First-principles data

monoclinic HfO2, S incorporated on the O sublattice adjacent to Al incorporated on the Hf sublattice by HSE06 hybrid DFT (remark: the host may rearrange around Al_Hf–S_O(+5); Al_Hf–S_O(+5) may not be converged; a level of Al_Hf–S_O may be missing) -> metastable transition level (5+/4+) above Ev 1.57 eV, metastable transition level (5+/4+) below Ec 4.11 eV